DFT results

According to r²SCAN+rVV10, In₂CuAgSe₄ [I-4] has an average on-site force constant of Ag of 54 N/m, an average on-site force constant of Cu of 60 N/m, an average on-site force constant of In of 134 N/m and an average on-site force constant of Se of 126 N/m.
According to r²SCAN, Ti₅CN₄ [Immm] has a phonon energy at 50% accumulation of the 77 K electrical resistivity of 23 meV.